Task: estimate the rVV10 result for a sheet of Sb3AsS6 [P21/m] (2 layers).
Answer: E_vac − E_VBM 5.37 eV

Task: estimate the r2SCAN+SOC result for a lead dopant on an indium site in InAu5Sb2 [P2_1/m] (1 in 4).
Answer: electronic density of states near the Fermi level (within about 0.4 eV) 0.354 states/eV per atom

Q: What does HSE03 give for the (0001) AmCl3 surface [P6_3/m] (8.2 Å film)?
A: The E_vac − E_VBM is 7.43 eV.

Task: estimate the r2SCAN+rVV10 result for a sheet of MoVPt2Se8 [P2] (1 layer) (remark: doubtful).
Answer: E_f -0.44 eV per atom

Task: estimate the r2SCAN+rVV10 result for the (110) CoPtCuAl5 surface [P4mm] (4.0 Å film).
Answer: net magnetic moment μ 0.14 μB/atom

Q: What does r2SCAN+SOC give for a neutral palladium monovacancy (next to 12 Pd) in TaPd7 [C2/m] (32-atom cell, Pd-rich) (remark: doubtful: it includes the strain energy of another functional's geometry)?
A: The formation energy is 1.48 eV.

Task: estimate the rev-vdW-DF2 result for a neutral oxygen interstitial in PbC4O4 [I4_1/amd] (36-atom cell).
Answer: total spin moment m_s of the cell 1.999 μB and largest single-site spin moment (m_max) 1.288 μB

Q: What does BLYP give for the (001) Rh2WO6 surface [P4_2/mnm] (18.0 Å film) (remark: doubtful: it includes the strain energy of another functional's geometry)?
A: The γ_surf is 1.19 J/m2.

Task: estimate the DFT-PBEsol result for a (100) film of Fe4Pd4Ni5 (about 9 Å thick (on the ordered crystal's own axes), with Mn for the outermost Fe).
Answer: net magnetic moment μ 1.36 μB/atom

Q: What does hybrid DFT (HSE06) give for ordered CaRu2BSn0.5Si1.5 [I4mm]?
A: The volume per atom is 15.7 Å3/atom.

Q: What does hybrid DFT (HSE06) give for ordered W0.5Mo0.5GeSi [Amm2]?
A: The electronic density of states near the Fermi level (within about 0.2 eV) is 0.059 states/eV per atom.

Task: estimate the DFT (r2SCAN) result for LiNbSO [C2/m] (remark: doubtful: the cell and its end members may not have kept one structure).
Answer: ΔH_mix relative to LiNbO2 (P63/mmc) and LiNbS2 (P63/mmc) 155.4 meV atom⁻¹

Q: What does DFT-PBEsol give for the (101) surface of WPt5Zn4 [P4/mmm] (11.0 Å film)?
A: The γ_surf is 2.19 J/m2.

Task: estimate the hybrid DFT (HSE06) result for TaCu2Al [P4mm].
Answer: computed band gap E_g 0.00 eV

Q: What does SG4 give for a zinc dopant on a magnesium site (site 3 of 3) in Mg5Y3 [Cmmm] (1 in 20) (remark: doubtful: it includes the strain energy of another functional's geometry)?
A: The substitution energy E_sub is -0.35 eV.

Task: estimate the DFT-PBEsol result for Au2LiPO4 [I-4].
Answer: electronic density of states near the Fermi level (within about 0.4 eV) 0.429 states/eV per atom and highest zone-center phonon frequency of the computed cell 934.2 cm-1

Task: estimate the hybrid DFT (HSE06) result for the (100) HgSn3SbAs surface [P2_1/m] (8.7 Å film).
Answer: computed band gap E_g 0.00 eV

Task: estimate the DFT (LDA) result for the (100) Ba2OHI surface [C2/m] (6.1 Å film).
Answer: CBM depth below vacuum 2.24 eV

Q: What does DFT (r2SCAN) give for a zinc dopant on an aluminum site in NbCo4Al [F-43m] (1 in 4)?
A: The substitution energy E_sub is 0.71 eV.

Q: What does DFT (r2SCAN) give for a chromium dopant on an aluminum site (4-fold site) in Bi2Al4O9 [Pbam] (1 in 8)?
A: The substitution energy E_sub is 3.78 eV.

Q: What does DFT-PBEsol give for MnB [Cmcm]?
A: The electronic density of states near the Fermi level (within about 0.4 eV) is 0.674 states/eV per atom, the spin polarization around the Fermi energy is 26.04 % and the largest single-site spin moment (m_max) is 1.648 μB.

Task: estimate the EAM (force field) result for TaNiAl6 [C2].
Answer: highest zone-center phonon frequency of the computed cell 307.1 cm-1

Q: What does DFT-PBEsol give for the (100) Ba2CdAsBi surface [Cmc2_1] (4.7 Å film)?
A: The CBM depth below vacuum is 1.84 eV.

Q: What does hybrid DFT (HSE06) give for a neutral oxygen monovacancy (site 6 of 6) in SrBiNO5 [P1] (32-atom cell)?
A: The computed largest E_g near the Fermi energy is 3.502 eV and the computed energy gap between occupied and unoccupied states is 3.502 eV.